First-principles data

| Formula | Symmetry | System | Method | εs |
|---|---|---|---|---|
| Ba2SrO3 | P-3m1 | at 2 GPa | DFT (PBE) | 35.9 |